RPBE on rescaled r2SCAN geometries run on Al (Fm-3m, No. 225), I at a vacancy trap site, vacancy creation plus I insertion beside 12 Al, HI dissociating to supply I and give off H2 (remark: not checked against measurements) finished: dissolution energy neglecting zero-point vibrations = 3.14 eV, heat of solution with the ZPE correction calculated in r2SCAN = 3.16 eV
r²SCAN run on Ni2Al3 (P-3m1, No. 164), In-on-Ni substitution (In(Ni)) (remark: not checked against measurements) finished: solution energy of In relative to bulk In and bulk Ni = 2.86 eV
optB86b-vdW on r2SCAN geometries run on MoC (P-6m2), Fe on Mo's site, rich limits set by the pure elements or spontaneous vacancies, ignoring other compounds (remark: not checked against measurements) finished: heat of solution of bulk iron at the Mo-rich limit = 1.66 eV, heat of solution of bulk iron at the C-rich limit = 1.21 eV
r²SCAN run on Ti2CN (I41/amd, No. 141), Fe-on-N substitution (Fe(N)), chemically ordered alloy (remark: not checked against measurements) finished: Fe impurity formation energy, referenced to bulk Fe and N2 = 7.49 eV